First-principles data

[HSE06@PBE] Sb₂S₃, 2D sheet, uniaxial ε = +1.6% along the shortest lattice translation: ionisation energy = 5.90 eV
[hybrid DFT (HSE06)] ordered Hf₀.₈Zr₀.₂Se₂, 2D sheet, under an in-plane biaxial strain of +3%: ionisation energy = 6.47 eV
[hybrid DFT (HSE06)] CrPS4, sheet: ionisation energy = 6.59 eV
[DFT (r2SCAN)] ordered HfSe₀.₇₅Te₁.₂₅, 2D sheet: ionisation energy = 4.91 eV
[DFT (PBEsol)] SnS₂, 2D sheet: ionisation energy = 6.75 eV
[DFT-LDA] BiOI, 2D sheet, under an in-plane biaxial strain of +2.25%: ionisation energy = 6.60 eV
[DFT-LDA] Bi₂O₂ClBr, 2D sheet, under an in-plane biaxial strain of -2%: ionisation energy = 7.51 eV
[DFT-LDA] ScGeBiTe₄, 2D sheet, under an in-plane biaxial strain of +3% (remark: doubtful): ionisation energy = 5.97 eV
[DFT (r2SCAN)] InTe, 2D sheet: ionisation energy = 5.65 eV
[DFT (r2SCAN)] TiCl3, sheet: ionisation energy = 5.70 eV
[HSEsol] GaB₃N₂P₂, 2D sheet, uniaxially strained in-plane by +2%, normal to a shortest lattice vector, remaining dimensions unchanged (remark: doubtful): ionisation energy = 5.81 eV
[DFT (r2SCAN)] Mo₂S₂SeTe, 2D sheet, under an in-plane biaxial strain of +1.6% (remark: doubtful): ionisation energy = 5.82 eV
[DFT (PBEsol)] ordered SnSe₀.₅Te₀.₅, 2D sheet: ionisation energy = 4.11 eV
[DFT (r2SCAN)] GeSb₂Te₄, 2D sheet (remark: doubtful): ionisation energy = 5.12 eV
[hybrid DFT (HSE06)] PbFCl, sheet: ionisation energy = 8.05 eV
[rSCAN] ordered GaTe₀.₅Se₀.₅, 2D sheet (remark: doubtful): ionisation energy = 5.84 eV
[DFT (PBEsol)] ordered GeSe₀.₅Te₀.₅, 2D sheet (remark: doubtful): ionisation energy = 4.18 eV
[WC] WS2, sheet, +1% biaxial strain in its plane: ionisation energy = 5.66 eV
[DFT (r2SCAN)] ScCl3, sheet: ionisation energy = 8.57 eV
[DFT-LDA] CdBr₂, 2D sheet, -1% in-plane uniaxial strain perpendicular to the shortest lattice vector: ionisation energy = 7.38 eV
[DFT (r2SCAN)] HfSn₂S₆, 2D sheet, under an in-plane biaxial strain of +1.2%: ionisation energy = 7.04 eV
[DFT-LDA] PbI₂, 2D sheet, under an in-plane biaxial strain of -1%: ionisation energy = 6.31 eV
[hybrid DFT (HSE06)] UNI, 2D sheet: ionisation energy = 4.22 eV
[revTPSS] AgSb₂BiSe₆, 2D sheet (remark: doubtful): ionisation energy = 5.50 eV